Calculated properties

[r²SCAN+rVV10] SiCl2/H/Si0.5Ge0.5(100)-(2×1) with 1 ML H, i.e. one H per surface dimer atom, coverage 0.82 per nm², intact (remark: one random arrangement of the alloy; at best metastable, as a reacted form is lower in r2SCAN+rVV10): shortest bond from adsorbate Si to surface H = 1.76 Å, largest change in Si-Cl bond length on adsorption = 0.048 Å